Computed values

Task: estimate the r2SCAN+rVV10 result for NdPdBi(110) covered by Zn(0001) (remark: this method failed a lab check: work of separation).
Answer: work of separation (WoS) 1.41 J m⁻²

Q: What does r2SCAN+rVV10 with HSE06 band edges give for 1L WSi₂N₄ contacted by NbS₂ (remark: this method failed a lab check: a barrier's change between two contacts, against spectra)?
A: The Schottky barrier Φ_n is 2.38 eV and the Schottky barrier Φ_p is 0.317 eV.

Q: What does r2SCAN+rVV10 with HSE06 band edges give for KMgF₃(100)/GaP(100)?
A: The E_v(KMgF₃) - E_v(GaP) is -4.76 eV and the E_c(KMgF₃) - E_c(GaP) is 2.82 eV.

Task: estimate the r2SCAN+rVV10 with HSE06 band edges result for LiI(110)/LuNiSb(110), coincidence cell 3.
Answer: E_v(LiI) - E_v(LuNiSb) -3.27 eV and E_c(LiI) - E_c(LuNiSb) 1.35 eV

Q: What does r2SCAN+rVV10 with HSE06 band edges give for cubic CuI(110)/cubic CdS(110)?
A: The E_v(CuI) - E_v(CdS) is 1.17 eV and the E_c(CuI) - E_c(CdS) is 1.61 eV.

Task: estimate the r2SCAN+rVV10 result for orthorhombic BaTiO₃(100) covered by RbF(100), coincidence cell 2.
Answer: work of separation (WoS) 1.47 J m⁻², d_min (film–substrate) 2.02 Å and interface dipole (ID) -2.90 eV

Q: What does r2SCAN+rVV10 with HSE06 band edges give for P63/mmc Lu(0001) on R-3c Al2O3(01-12), fit 2 (remark: this method failed a lab check: a barrier's change between two metals on one substrate)?
A: The Schottky barrier Φ_n is 2.91 eV and the Schottky barrier Φ_p is 5.28 eV.

Task: estimate the a dielectric-dependent hybrid+SOC result for the β-Ga₂O₃–β-(Al₀.₇₅Ga₀.₂₅)₂O₃ heterointerface on a (010) β-Al₀.₂₅Ga₁.₇₅O₃ substrate (remark: this method failed a lab check: barrier for holes).
Answer: E_v(β-Ga2O3) - E_v(β-(Al0.75Ga0.25)2O3) 0.140 eV

Task: estimate the r²SCAN result for a Sc₃Pt gate electrode on a-HfO₂ (remark: a learned potential made the glass; this method failed a lab check: effective work function on HfO₂).
Answer: effective gate work function φ_m,eff 3.33 eV

Q: What does r2SCAN+rVV10 with HSE06 band edges give for MgSe(100)/Bi₂MoO₆(100)?
A: The E_v(MgSe) - E_v(Bi₂MoO₆) is 1.91 eV and the E_c(MgSe) - E_c(Bi₂MoO₆) is 1.40 eV.

Task: estimate the r2SCAN+rVV10 result for AgGaTe₂(101) covered by NaCl(110).
Answer: work of separation (WoS) 0.196 J m⁻², d_min (film–substrate) 2.81 Å and interface dipole (ID) -0.397 eV

Q: What does r2SCAN+rVV10 give for P-3m1 MgO2H2(0001) on P42/mnm MgF2(101)?
A: The work of separation (WoS) is 0.276 J m⁻², the d_min (film–substrate) is 1.85 Å and the interface dipole (ID) is -0.652 eV.